Calculated properties

formula	space group	system	functional	remark	result
HfWSi4	Cmmm	-	GGA-PBEsol	-	calculated band gap 0.00 eV
WS$_{3}$ (tungsten sulfide)	No. 221	+2.4% (111) biaxial strain	PBE0	-	calculated band gap 0.00 eV
GeSi$_{5}$	No. 156	-	DFT-LDA	-	formation energy 0.01 eV per atom
ordered Cd$_{0.5}$Hg$_{0.5}$S	No. 115	-	PBE+D3	-	elastic constant C33 74.65 GPa; elastic constant C44 21.33 GPa; Poisson's ratio (Hill average) 0.404; longitudinal speed of sound in a polycrystal 3.756 km/s; transverse speed of sound in a polycrystal 1.507 km/s; elastic Debye temperature 173.7 K
ordered Hf$_{0.5}$Zr$_{0.5}$O$_{2}$	No. 59	-	GGA-PBE	-	calculated smallest direct gap 4.246 eV
ordered Hf$_{0.25}$Ti$_{0.75}$O$_{2}$	No. 3	-	GGA-PBEsol	-	shortest distance from O to its first shell of neighbours 1.859 Å; longest distance from O to its first shell of neighbours 2.156 Å
WSSe	No. 8	-1.6% (100) biaxial strain	PBE+D3(BJ)	-	lattice constant a 25.75 Å; lattice constant b 3.165 Å; lattice constant c 5.476 Å; density 8.982 g/cm³; mean distance to the nearest neighbour 2.440 Å; shortest distance from S to its first shell of neighbours 2.392 Å
InGaAl3P5	Imm2	+1.2% biaxial strain in the (010) plane	PBE+D4	-	hole mass (harmonic mean over directions) 0.315 m_e; energy relative to the unstrained cell 3.186 meV/atom; mean in-plane stress, positive in tension 1.980 GPa
BiAlO$_{3}$ (bismuth aluminum oxide)	No. 155	-	PBE+rVV10L	-	calculated smallest direct gap 1.273 eV
NiPSe$_{3}$	No. 146	+1.5% (0001) biaxial strain, out-of-plane dimension fixed	rev-vdW-DF2	doubtful: the gap is so narrow that the bands may be inverted	hole mass (harmonic mean over directions) 0.875 m_e
HfO2	P42/nmc	-	PBEsol+SOC	-	lowest optical phonon at the zone centre (negative if imaginary) 73.97 cm⁻¹
Al3PAs2	Imm2	-2% uniaxial strain along [010]	GGA-PBEsol	-	static dielectric constant 11.1
AlBN$_{2}$	No. 156	-	HSEsol	-	calculated band gap 2.98 eV
GaScInN$_{3}$ (gallium scandium indium nitride)	No. 44	-	GGA-PBEsol	-	formation energy -0.64 eV per atom
Ni-Fe compound Ni$_{3}$Fe	No. 225	-	GGA-PBE	doubtful	density of states within about 0.2 eV of the Fermi level 0.987 states/eV per atom; spin polarisation near the Fermi level -57.17 %
HfNb$_{5}$N$_{6}$ (hafnium niobium nitride)	No. 187	-	PET-MAD-S 1.6 (machine-learned potential)	-	shear modulus (Hill average) 180.4 GPa; Young's modulus (Hill average) 435.8 GPa; elastic constant C11 492.3 GPa; elastic constant C12 167.2 GPa; elastic constant C13 83.69 GPa; elastic constant C33 580.9 GPa